Simulation summary

## AgPd5S (P4/mmm, #123)
r²SCAN results
bulk modulus B_0: 155 GPa

## GaSc4TeSe2 (P2/m, #10)
r²SCAN results
bulk modulus B_0: 74 GPa

## Mg3V2O8 (R-3m)
r²SCAN results
bulk modulus B_0: 126 GPa

## VNb2C2 (C2/m, #12)
r²SCAN results
bulk modulus B_0: 235 GPa

## Yb2Te4O11 (C2/c, #15)
r²SCAN results
bulk modulus B_0: 63 GPa

## YSi2 (C2/m, #12)
r²SCAN results
bulk modulus B_0: 94 GPa

## Ga3FeSc3Ge2 (P-62m, #189)
r²SCAN results
bulk modulus B_0: 99 GPa

## Sn4Rh (P3121, #152)
r²SCAN results
bulk modulus B_0: 80 GPa

## Cu4As (I4/m)
r²SCAN results
bulk modulus B_0: 137 GPa

## FeZr3 (C2/m, #12)
r²SCAN results
bulk modulus B_0: 99 GPa

## double perovskite WCuSr2O6
r²SCAN results
bulk modulus B_0: 142 GPa

## Zn3Ba4Si (Pmm2, #25)
r²SCAN results
bulk modulus B_0: 24 GPa

## GaCoDy (Pnma, #62)
r²SCAN results
bulk modulus B_0: 82 GPa

## CuPt9Ti2 (P4/mmm, #123)
r²SCAN results
bulk modulus B_0: 251 GPa

## Rb2KRhH6 (Fm-3m)
r²SCAN results
bulk modulus B_0: 26 GPa

## Zr3C2 (C2/m)
r²SCAN results
bulk modulus B_0: 162 GPa

## PdIrY2 (Fm-3m, #225)
r²SCAN results
bulk modulus B_0: 118 GPa

## VMnTe4 (P2/m, #10)
r²SCAN+rVV10 results
bulk modulus B_0: 33 GPa

## ZnV3 (Cmmm, #65)
r²SCAN results
bulk modulus B_0: 124 GPa

## Cu2Mg2Sr3Sb4 (P-3m1, #164)
r²SCAN+rVV10 results
bulk modulus B_0: 49 GPa

## Cu3GeSe3S (Cm)
r²SCAN results
bulk modulus B_0: 75 GPa

## InPt2Ba2 (C2/c, #15)
r²SCAN results
bulk modulus B_0: 58 GPa

## BiSnNb6 (Pm-3, #200)
r²SCAN results
bulk modulus B_0: 169 GPa

## In2Sr5 (Ibam, #72)
r²SCAN results
bulk modulus B_0: 21 GPa

## Ga4Co4Ca3 (I-43m, #217)
r²SCAN results
bulk modulus B_0: 75 GPa

## hureaulite (Mn5(HPO4)2(PO4)2·4H2O)
r²SCAN+U results
bulk modulus B_0: 82 GPa

## TiPd3Se4 (P-43m, #215)
r²SCAN+rVV10 results
bulk modulus B_0: 33 GPa

## ZnRbBP2O8 (P-1, #2)
r²SCAN results
bulk modulus B_0: 35 GPa

## Mg2B (R3m, #160)
r²SCAN results
bulk modulus B_0: 68 GPa

## Co5TaSc4 (P4/mmm, #123)
r²SCAN results
bulk modulus B_0: 118 GPa

## CaAu2Ge2 (I4/mmm)
r²SCAN results
bulk modulus B_0: 85 GPa

## Mg2Sc3 (P4/mmm, #123)
r²SCAN results
bulk modulus B_0: 53 GPa